DFT results

When a neutral Y antisite on the Sb site in YPd₄Sb₂ (P4₂/mnm, #136) (periodic cell with 28 atoms) is calculated with DFT-PBEsol, the DOS within ~0.4 eV of E_F is 0.466 states/eV per atom.
We ran DFT-PBEsol on Sc3Co2Zn3 (P31m) and found that its DOS within ~0.4 eV of E_F is 0.794 states/eV per atom.
We ran DFT-HSE06 on Chevrel phase CaMo₆S₈ and found that its DOS within ~0.4 eV of E_F is 0.420 states/eV per atom.
We ran DFT-r2SCAN on a neutral Ba vacancy in BaAgSi (Immm, #71) (periodic cell with 24 atoms) and found that its DOS within ~0.4 eV of E_F is 0.551 states/eV per atom.
When Hf4Zr3C3N4 (Cm) is calculated with HSE03, the DOS within ~0.4 eV of E_F is 0.212 states/eV per atom.
When RhZn₂Al₆ (P31m, #157) is calculated with DFT-PBEsol, the DOS within ~0.4 eV of E_F is 0.359 states/eV per atom.
We ran DFT-PBEsol on Ta₅W₂CN₆ (P3m1, #156) and found that its DOS within ~0.4 eV of E_F is 0.303 states/eV per atom.
We ran r2SCAN+SOC on AuAl (P4/nmm, #129) and found that its DOS within ~0.4 eV of E_F is 0.254 states/eV per atom.
When Cu₂GeSe₃ (P31m, #157) is calculated with vdW-DF, the DOS within ~0.4 eV of E_F is 0.475 states/eV per atom.
We ran DFT-r2SCAN on TaW2Mo5 (I4/mmm) and found that its DOS within ~0.4 eV of E_F is 0.458 states/eV per atom.
We ran HSE12s on Y3Sb2Se (P-3m1) and found that its DOS within ~0.4 eV of E_F is 0.263 states/eV per atom.
When Li substituting for Ti (12-fold site) in Ti5Se4 (I4/m) (10% Li) is calculated with rev-vdW-DF2, the DOS within ~0.4 eV of E_F is 0.741 states/eV per atom.
We ran HISS on a Li-for-Al substitution in L12 TiAl₃ (Pm-3m, #221) (1 out of 24) and found that its DOS within ~0.4 eV of E_F is 0.380 states/eV per atom.
We ran DFT-PBEsol on Ca₂Pt₃Cu (R-3m, #166) and found that its DOS within ~0.4 eV of E_F is 0.506 states/eV per atom, its Hill shear modulus is 57.98 GPa, its Young's modulus E in the Hill approximation is 151.8 GPa, its elastic modulus C11 is 238.5 GPa, its elastic modulus C12 is 101.8 GPa and its elastic modulus C13 is 75.97 GPa.
When YNi₂Al₂ (I4/mmm, #139) is calculated with MS-PBEl, the DOS within ~0.4 eV of E_F is 0.712 states/eV per atom.
We ran vdW-DF3-opt1 on B2 PdCu (remark: doubtful: the average over energy may be far from the value at the Fermi level itself, and can even change the other way) and found that its DOS within ~0.4 eV of E_F is 1.144 states/eV per atom.
We ran HISS on a Sn-for-Ga substitution in NbCr₄Ga (F-43m, #216) (1 out of 4) and found that its DOS within ~0.4 eV of E_F is 0.354 states/eV per atom.
When Cr12SnSi3 (Fm-3) is calculated with DFT (LDA), the DOS within ~0.4 eV of E_F is 0.725 states/eV per atom.
When a neutral Zn vacancy (site 2 of 2) in SrPd₂Zn (C2/m, #12) (periodic cell with 36 atoms) is calculated with vdW-DF2, the DOS within ~0.4 eV of E_F is 0.341 states/eV per atom.
We ran r2SCAN+SOC on a Mo-for-Bi substitution (site 1 of 2) in La₈SnBi₄Te₃ (R-3m, #166) (1 out of 8) and found that its DOS within ~0.4 eV of E_F is 0.403 states/eV per atom.
When ordered Zr₃In₀.₅Al₀.₅ (Pm-3, #200) is calculated with PBEsol+D3(BJ), the DOS within ~0.4 eV of E_F is 1.067 states/eV per atom.
We ran DFT-PBEsol on a Ga-for-Co substitution (12-fold site) in Co₂Al₅ (P6₃/mmc, #194) (1 out of 8) and found that its DOS within ~0.4 eV of E_F is 0.360 states/eV per atom.
When ZrAg₂ (I4/mmm, #139) is calculated with HSEsol, the DOS within ~0.4 eV of E_F is 0.362 states/eV per atom.
We ran DFT-r2SCAN on Ba substituting for Sr in Sr2TiRuO6 (Fm-3m) (1 in 8) (remark: doubtful) and found that its DOS within ~0.4 eV of E_F is 0.229 states/eV per atom.